Calculated properties

Task: estimate the r2SCAN+rVV10 + harmonic transition-state theory on rescaled r2SCAN geometries and vibrations result for interstitial N (N_i) diffusion in TiSi2 (Cmcm) (∥ [001] (fastest axis), P_NH3 = P_H2 = 1 bar, dilute behavior assumed, formation of compound phases excluded) (remark: not checked against measurements; an unconverged hop may be higher).
Answer: log10 P (permeability in atoms/m/s, T = 100 °C) -14.3, log10 P (permeability in atoms/m/s, T = 400 °C) 2.6 and log10 P (permeability in atoms/m/s, T = 800 °C) 10.7

Q: What does r2SCAN+rVV10 with HSE06 band edges give for a K interstitial defect (K_i) in Al4Sb3As (P-43m) (ordered alloy) (remark: a lower state may be missing)?
A: The most positive stable charge is 1 e and the lowest value of q among the stable charge states is 0.00 e.

Task: estimate the HISS + one-dimensional multiphonon theory with HSE06 coupling result for Fe on Ti's site in anatase TiO2 (I41/amd) (net spin 3 μB at charge +1 and 4 μB at charge 0) (remark: the same atoms are lower as another defect; the host also self-traps holes; from an extrapolated curve; such values missed their lab check badly, and real capture can be far faster).
Answer: hole trapping cross-section at room temperature, direct multiphonon mechanism, trap charge 0 before capture 1.1e-16 cm²

Q: What does r2SCAN give for an H atom (no metal; nearest O at 2.08 and 2.44 Å) with the most spin in its sphere at interstitial H (charge 0; as unbonded H; nearest metals Zn at 2.4 Å, Ga at 2.6 Å, Ga at 2.7 Å, Ga at 2.7 Å and Ga at 2.8 Å) in non-crystalline Ga-Zn oxide of metal composition Ga:Zn = 5:1 (remark: a learned potential made the glass; this form is never the stable one in HSE06)?
A: The A_iso(¹H) is 1252 MHz, the weakest principal hyperfine coupling to the hydrogen-1 nucleus is 1248 MHz, the principal value of A(¹H) with the second-largest magnitude is 1254 MHz and the largest-magnitude eigenvalue of the ¹H hyperfine matrix is 1255 MHz.

Task: estimate the r2SCAN+rVV10 result for a C atom (bonded to 3 C) of intact adsorbed Pt(MeCp)Me3 on bare Ru(0001) (coverage 0.99 per nm²) (remark: partly dissociated, with a bond stretched by over 18%; at best metastable, as a reacted form is lower).
Answer: shortest C-C bond distance 1.36 Å, d_max(C–C) 1.48 Å and height above the topmost non-hydrogen atom of the adsorbate-free surface 3.0 Å

Task: estimate the transition-state theory on rev-vdW-DF2//r2SCAN+rVV10 result for the ligand transfer F* + SiHCl(CH3)2 → H* + SiFCl(CH3)2, which hands H to a top Al atom (originally bonded to 5 F) on α-AlF3(01-12) at its fivefold site (1.92 nm² cell) (remark: r2SCAN+rVV10 missed its lab check on barriers; a lower path may exist).
Answer: log10 r (r in s⁻¹ per free site) from the gas phase at 1 Torr, 150 °C -13.8, log10 r (r in s⁻¹ per free site) from the gas phase at 1 Torr, 250 °C -11.2, log10 r (r in s⁻¹ per free site) from the gas phase at 1 Torr, 350 °C -9.5, log10(k/s⁻¹) from the adsorbed state at 150 °C -11.5, log10(k/s⁻¹) from the adsorbed state at 250 °C -7.0 and log10(k/s⁻¹) from the adsorbed state at 350 °C -3.9

Q: What does r2SCAN give for an O atom (bonded to 1 In and 2 Ga at 1.88 to 2.23 Å) in non-crystalline In-Ga oxide of metal composition In:Ga = 3:1 (defect-free, melt-quenched sample 5) (remark: such values missed their lab check; a learned potential made the glass)?
A: The nuclear quadrupole coupling constant C_Q of ¹⁷O is 4.58 MHz and the asymmetry parameter of the nuclear quadrupole interaction is 0.69.

Task: estimate the RPBE ΔSCF on r2SCAN+rVV10 geometries result for a surface Ta atom (bonded to 5 N, and to C of the adsorbate; 0.6 Å below the adsorbate-free surface's top heavy atom; one of 3 alike) beside intact adsorbed hexafluorobutadiene on bare cubic TaN(100), distorted (coverage 0.65 per nm²) (remark: its lab check passed, but had no case like this; the thin slab distorts; the surface is metastable, as it has a lower form; the slab is probably too thin, so it may be 0.4 eV off; at best metastable, as a reacted form is lower).
Answer: E_B(Ta 4f7/2) − E_B(substrate Ta 4f7/2) -0.32 eV

Q: What does LAK on r2SCAN geometries give for an O atom (bonded to 2 In and 1 Ga; 3.68 Å from the defect) at interstitial H (charge +1; as a hydroxyl; nearest metals Zn at 2.4 Å, In at 2.6 Å, In at 2.7 Å, Zn at 2.9 Å and Zn at 3.0 Å) in amorphous In-Ga-Zn oxide (In:Ga:Zn = 1:1:2) (remark: such values missed their lab check; a learned potential made the glass; the sign means little, as η is near 1)?
A: The nuclear quadrupole coupling constant C_Q of ¹⁷O is -3.64 MHz.

Q: What does r2SCAN-D4/SMD//B3LYP-D4 give for the conversion of SiH3(NH2) and H2O to SiH2(OH)(NH2) and H2 in an aqueous medium (undissociated solutes at 1 mol L⁻¹ in pure water, no explicit solvent molecules) (remark: checked against only a few measurements)?
A: The change in Gibbs energy on reaction at 25 °C is -86.4 kJ mol⁻¹.

Q: What does PBEsol ΔSCF on r2SCAN+rVV10 geometries give for a C atom (bonded to F and 2 C, and to N of the surface) of intact adsorbed hexafluorobutadiene on bare β-Si3N4(0001) (coverage 0.67 per nm²) (remark: not checked against measurements; the surface is metastable, as it has a lower form; at best metastable, as a reacted form is lower)?
A: The carbon 1s core-level binding-energy shift relative to carbon bonded to 2 carbon and F in gaseous C4F6 is 0.67 eV.

Q: What does r2SCAN+rVV10//rev-vdW-DF2 give for the dissociation of adsorbed NH3 into adsorbed NH2 and H on F-precovered Rh(111) (11.9 F atoms per nm²) (1.01 nm² of surface per periodic cell) (remark: the same calculation in rev-vdW-DF2 missed its lab check on clean surfaces' barriers; any barrier to entering the layer is left out; the slab's lower magnetic state isn't used)?
A: The apparent activation energy relative to the gas-phase reactant is 0.09 eV.

Task: estimate the HSE06 on r2SCAN geometries result for an O atom (bonded to 3 In; 3.15 Å from the defect) at an O vacancy (charge +2; the missing O was bonded to 4 In; nearest metals In at 2.2 Å, In at 2.4 Å, In at 2.7 Å, In at 2.8 Å and In at 3.5 Å) in In-Ga-Zn oxide (amorphous, 10:1:1 metal atomic ratio) (remark: such values missed their lab check; a learned potential made the glass).
Answer: nuclear quadrupole coupling constant C_Q of ¹⁷O 5.22 MHz

Q: What does harmonic transition-state theory on r2SCAN+rVV10//rev-vdW-DF2 give for the reaction Ru(acac)2(CO)2* → Ru(CH3C(O)CC(CH3)O)(acac)(CO)2* + H* on Al-terminated RuAl(100) precovered with 11.2 H per nm² (1.61 nm² cell, acac: acetylacetonate) (remark: the same calculation in rev-vdW-DF2 missed its lab check on clean surfaces' barriers; the barrier may be far too high, as the path may not begin at the reactant's lowest pose; may be too fast, as any rise to the separated fragments isn't counted)?
A: The lg(k_fwd/s⁻¹) at 200 °C is -8.8, the lg(k_fwd/s⁻¹) at 300 °C is -5.0 and the lg(k_fwd/s⁻¹) at 400 °C is -2.2.

Q: What does HSE06 on r2SCAN geometries give for an O atom (bonded to 1 In, 1 Ga and 1 Zn; 3.00 Å from the defect) at an O vacancy holding two H (charge 0; as two H on metals; the missing O was bonded to 2 In, 1 Ga and 1 Zn; nearest metals In at 2.0 Å, Ga at 2.3 Å, Zn at 2.6 Å, In at 2.6 Å and Zn at 3.5 Å) in low-density a-InGaZnO4 (ρ = 4.75 g/cm³) (remark: such values missed their lab check; a learned potential made the glass; includes a lasting rearrangement of the glass)?
A: The nuclear quadrupole coupling constant C_Q of ¹⁷O is 5.09 MHz.

Q: What does r2SCAN+rVV10//rev-vdW-DF2 give for the reaction Al(MeCp)Cl* → Al(MeCp)* + Cl* on Al-terminated D023-ZrAl3(110) (remark: the same calculation in rev-vdW-DF2 missed its lab check)?
A: The activation barrier relative to the adsorbed reactant is 0.17 eV.

Task: estimate the HSE06 result for Mo substituting for Zn (Mo_Zn) in ZnO (charge +2, spin 1, about C3v symmetry, nucleus: O with 3 Zn at 2.03 Å and 1 Mo at 2.08 Å, 2.08 Å from the atom with the most spin).
Answer: ¹⁷O hyperfine coupling (A_xx + A_yy + A_zz)/3 -0.08 MHz, uniaxial hyperfine constant b of the oxygen-17 nucleus (A∥ = a + 2b) 3.18 MHz, ¹⁷O quadrupolar coupling constant C_Q -1.18 MHz, nuclear quadrupole coupling asymmetry η 0.00, atomic spin population (Voronoi partitioning) 0.083 electrons and p contribution to the site's PAW-sphere spin magnetisation 0.035 electrons

Task: estimate the PBEsol at r2SCAN's lattice result for the C–Zr complex (C_O–Zr_Hf) in polar orthorhombic HfO2 (Pca2_1) (charge +1, at a 4-fold site of O, C1 symmetry, local vibrational mode: the only one, mainly a stretch of O-C) (remark: its lab check passed, but had no case like this).
Answer: harmonic frequency ω 961 cm-1

Q: What does optB88-vdW//rev-vdW-DF2 give for Mo(C6H6)2(g) + 9 CH3OH(g) → Mo(s) + 9 CO(g) + 12 CH4(g) (remark: this method missed its lab check, putting depositions too far uphill)?
A: The ΔE_rxn (electronic) is -0.80 eV, the thermodynamic driving force as ΔG of reaction at 200 °C, each gas at 1 bar is -9.48 eV, the thermodynamic driving force as ΔG of reaction at 300 °C, each gas at 1 bar is -11.03 eV and the thermodynamic driving force as ΔG of reaction at 400 °C, each gas at 1 bar is -12.57 eV.

Q: What does RPBE//rev-vdW-DF2 give for the reaction SiO* → O* + Si* on Si-terminated Mo3Si(110) precovered with 17.7 Si per nm² (1.35 nm² of surface per periodic cell) (remark: the barrier may be too high, as the path starts above the reactants' lowest state; the search may have missed a lower arrangement of the layer)?
A: The apparent activation energy relative to the gas-phase reactant is -1.17 eV and the difference in gas-referenced transition-state energy between the covered and clean surfaces (covered − clean) is 0.07 eV.

Q: What does r2SCAN molecular dynamics give for the recoil ejection of W from the surface of (110) surface of tungsten, initially bare, with 7.1 oxygen atoms added per square nanometer (W launched straight out along the surface normal, E_recoil = 14.09 eV, 10×W-W + 2×W-O bonds, 1.15 Å under the highest atom, A = 0.85 nm², T = 0 K, one run)?
A: The sphere-integrated magnetic moment on the W after 140.06 fs is 4.25 μ_B, the sphere-integrated magnetic moment on the W after 182.01 fs is 4.38 μ_B, the sphere-integrated magnetic moment on the W after 232.31 fs is 4.50 μ_B and the sphere-integrated magnetic moment on the W after 286.3 fs is 4.52 μ_B.

Q: What does r2SCAN+rVV10 give for AlN in the NaCl (B1) structure containing 8.33% indium and 8.33% lanthanum on the metal sites (zero pressure, one Al40In4La4N48 SQS)?
A: The average Bader charge of Al is 2.51 e, the average Bader charge of La is 1.80 e, the average Bader charge of In is 1.66 e and the average Bader charge of N is -2.38 e.

Task: estimate the rev-vdW-DF2 result for the C penetration TS at Al3Ta(110) (Al-terminated) (carbon coverage 1.4 nm⁻², connecting the most favorable sites at most 2.15 Å and 2.15–5 Å beneath the surface) (remark: a whole plane shifted sideways, so it may depend on the slab's size).
Answer: lower transverse-mode frequency of carbon in the rigid-lattice approximation 381 cm-1 and C vib. freq. (fixed host, higher of 2 modes ⊥ to path) 839 cm-1

Task: estimate the PBE0-D3(BJ)//ωB97X-D3(BJ) result for the ligand redistribution WH2Cl4(g) + SiH4(g) → WH3Cl3(g) + SiH3Cl(g) (remark: not checked against measurements).
Answer: 298 K reaction enthalpy -46.2 kJ mol⁻¹

Q: What does binary-encounter-Bethe (BEB) theory on Hartree-Fock orbitals with an ωB97M-V threshold give for gaseous Se(OMe)2 (name: dimethoxoselenium) (remark: this method missed its lab check)?
A: The peak electron-impact TICS is 12.1 Å².

Q: What does DD-PBE0 on r2SCAN geometries give for amorphous La2Si2O7 with one added Ag atom (Fermi level at the middle of the band gap) (remark: not checked against measurements; a learned potential made the glass)?
A: The thermodynamically stable charge state is 1 e.

Q: What does ωB97X-D3(BJ) give for gaseous Sc(NMe2)3⁻ (doublet, anion of: tris(dimethylamido)scandium)?
A: The centre-to-ligand Sc–N distance is 2.042 Å and the N–Sc–N interatomic angle is 110 deg.

Q: What does r2SCAN+rVV10 give for a vacuum-separated Hf0.5Zr0.5O2 (110) slab containing 4 cation planes and constructed from the nonpolar orthorhombic structure (space group Pbcn) (indexing cell: 5.0 × 5.7 × 5.2 Å, cation order: alternating Hf/Zr planes, H2O coverage: 2 per 39 Å² cell on each face) (remark: not checked against measurements)?
A: The surface stress σ_s parallel to the 5.21 Å side of the cell (+ tensile, − compressive) is -0.42 N/m, the surface stress ⊥ 5.21 Å cell edge (+ tensile, − compressive) is 0.26 N/m and the magnitude of the surface shear stress along the 5.21 Å cell edge is 0.07 N/m.

Q: What does r2SCAN give for In-site-doped InSb (F-43m) with 9.0×10²⁰ Zn atoms per cm³ (6.25% of that sublattice) (ordered neutral dopants, r2SCAN+rVV10 lattice parameters of the pristine host, spin-orbit coupling neglected) (remark: not checked against measurements)?
A: The number of free holes per dopant atom is 1.

Task: estimate the rev-vdW-DF2 result for the band of the symmetric C-H stretch of CH3 bonded to Si (3 modes per cell) at the reacting site after the step Hf-O-H* + SiMe3(NMe2) → Hf-O-SiMe3* + HNMe2 (earlier: HfCl4 binds at O-H and loses Cl as HCl, then H2O replaces the grafted group's Cl with OH, releasing HCl (three times)) on alpha-cristobalite SiO2 (101) surface carrying 4.9 × 10¹⁴ single silanols/cm² (cell covering 1.6 square nanometres) (remark: such values missed their lab check in r2SCAN+rVV10; another conformer than in r2SCAN+rVV10; the product may have lower forms).
Answer: harmonic band position averaged over modes with intensities as weights 2935 cm-1

Task: estimate the r2SCAN with a full core hole result for the mean spectrum of 8 random O atoms in amorphous In-Ga-Zn oxide (In:Ga:Zn = 3:2:1) (defect-free, quenched sample 8, 1 eV broadening, energy scale calibrated to ZnO's measured peak) (remark: not checked against measurements; a learned potential made the glass).
Answer: O K-edge XANES peak height (absolute cross section, peak 1 of 2) 0.94 Mb and O K-edge XAS peak cross-section (peak 2 of 2) 0.86 Mb

Task: estimate the r2SCAN result for Be on Ga's site next to Zn on Ga's site in wurtzite GaN (P63mc) (net spin 1 μB at charge +1 and 0 μB at charge 0) (remark: one charge is never the lowest (negative U); such values missed their lab check).
Answer: effective vibrational energy ħΩ of the charge +1 state along the +1/0 configuration coordinate 48 meV, E_rel (q = 0, from the q = +1 geometry) 1.03 eV, Huang–Rhys factor in charge state 0, starting from the geometry of charge state +1 23, effective vibrational energy ħΩ of the charge 0 state along the +1/0 configuration coordinate 40 meV and emission linewidth at 0 K for electron capture by the +1 charge state 0.55 eV